DFT results

| Formula | Method | Mean interatomic distance between tantalum and its 6 nearest neighbouring atoms [Å] |
|---|---|---|
| thoreaulite (SnTa2O6) | r²SCAN | 2.004 |